Crystal	Symmetry	System	expt.	Theory	Remark	E<sub>surf</sub> [J/m^2]
Ag<sub>2</sub>Pd	Immm	(001) slab, 4.3 Å thin film	-	PET-MAD-S 1.6 (machine-learned potential)	-	1.20
PtNa<sub>2</sub>H<sub>6</sub>	Fm-3m	(110) slab, 10.2 Å thin film	-	SevenNet-l3i5 (machine-learned potential)	-	0.17
GaAlS3	C2/m	(001) surface, 20.3 Å film	-	PET-OMAD-S (machine-learned potential)	-	0.68
CoAu	P4/mmm	(110) surface, 9.8 Å film	-	DFT (PBE)	-	1.33
alpha-NiS	P63/mmc	(10-10) surface, 11.8 Å film	-	DFT (PBEsol)	-	0.64
AgAu<sub>3</sub>Pd<sub>2</sub>	C2/m	(100) slab, 4.6 Å thin film	-	DFT-LDA	doubtful: it includes the strain energy of another functional's geometry	1.62
AlGaNAs	P3m1	(11-20) slab, 3.6 Å thin film	-	DFT (PBE)	-	0.07
lead sulfide (PbS)	P6<sub>3</sub>mc	(11-20) slab, 4.1 Å thin film	-	r2SCAN meta-GGA	-	0.24
FeCo	Cmmm	(100) slab, 6.9 Å thin film	-	EAM (force field)	-	2.00
VTa<sub>2</sub>	Fmmm	(001) slab, 19.9 Å thin film	-	DFT (PBEsol)	-	2.50
AlMgB<sub>4</sub>	Immm	(100) slab, 7.6 Å thin film	-	r2SCAN meta-GGA	-	2.73
hcp nickel	P6<sub>3</sub>/mmc	(0001) slab, 8.0 Å thin film	Ni (fcc, Fm-3m): mean surface energy 2.27 J/m² (best value, extrapolated to 0 K)	DFT (PBE)	doubtful: it includes the strain energy of another functional's geometry	1.79
MnRbTe<sub>2</sub>	I-4m2	(100) slab, 8.6 Å thin film	-	AM05	doubtful: it includes the strain energy of another functional's geometry	0.21
baddeleyite-type hafnium oxide	-	(010) slab, 7.7 Å thin film	-	DFT (PBE)	doubtful: it includes the strain energy of another functional's geometry	2.51
MoZrN<sub>2</sub>	P-6m2	(11-20) slab, 8.8 Å thin film	-	DFT (PBEsol)	-	2.30
Ga5PAs2Sb2	R3m	(11-20) surface, 8.2 Å film	-	SevenNet-0 (machine-learned potential)	-	0.42
GaInS<sub>3</sub>	Cc	(010) slab, 13.3 Å thin film	-	AM05	doubtful: it includes the strain energy of another functional's geometry	0.43
CuIr<sub>2</sub>	I4/mcm	(101) slab, 5.3 Å thin film	-	RPBE	doubtful: it includes the strain energy of another functional's geometry	1.07
palladium ditelluride (PdTe<sub>2</sub>)	Pa-3	(001) slab, 13.5 Å thin film	-	r2SCAN meta-GGA	doubtful: it includes the strain energy of another functional's geometry	0.26
RuAsN	Pmn2<sub>1</sub>	(100) slab, 8.5 Å thin film	-	MACE-MPA-0 (machine-learned potential)	-	0.55
MoTi<sub>3</sub>N<sub>2</sub>	Imm2	(100) slab, 6.2 Å thin film	-	DFT-LDA	doubtful: it includes the strain energy of another functional's geometry	2.35
M-yttrium tantalate	C2/c	(010) slab, 16.6 Å thin film	-	MACE-MPA-0+D3(BJ) (machine-learned potential)	-	1.50
Ta<sub>2</sub>ZrC<sub>3</sub>	P2<sub>1</sub>/m	(100) slab, 5.5 Å thin film	-	r²SCAN+D3(BJ)-ATM	doubtful: it includes the strain energy of another functional's geometry	3.62
ordered Sn<sub>0.5</sub>Si<sub>0.5</sub>O<sub>2</sub>	Cmmm	(010) slab, 13.0 Å thin film	-	DFT-LDA	doubtful: it includes the strain energy of another functional's geometry	1.54
PtMgO<sub>2</sub>	R-3m	(11-20) slab, 7.4 Å thin film	-	MACE-MPA-0 (machine-learned potential)	-	0.85
full-Heusler AlFe<sub>2</sub>Nb	Fm-3m	(110) slab, 10.5 Å thin film	-	r2SCAN meta-GGA	doubtful: it includes the strain energy of another functional's geometry	3.03
NbTiC	P3m1	(11-20) slab, 6.1 Å thin film	-	PET-MAD-S 1.6 (machine-learned potential)	-	3.23
delta-titanium nitride	-	(001) slab, 8.5 Å thin film	-	RPBE	doubtful: it includes the strain energy of another functional's geometry	1.18
α-cristobalite-like carbon dioxide	-	(001) slab, 4.2 Å thin film	-	DFT (PBEsol)	-	-0.44
rutile vanadium dioxide	P4<sub>2</sub>/mnm	(100) slab, 11.5 Å thin film	-	PET-OMat-S (machine-learned potential)	-	1.03
In<sub>4</sub>Cu	Ccce	(110) slab, 5.5 Å thin film	-	r²SCAN+rVV10	doubtful: it includes the strain energy of another functional's geometry	0.65
MgTi	Pm-3m	(110) slab, 11.8 Å thin film	-	EAM (force field)	-	0.80